DFT results

At the PBE0-D3(BJ) level, gaseous BMe2(NHtBu) shows a B-L bond length (L bound through C) of 1.580 angstrom, a B-L bond length (L bound through N) of 1.401 angstrom, an intrinsic atomic orbital charge on the central B of 0.33 e and a Bader partial charge on the B centre of 2.06 e.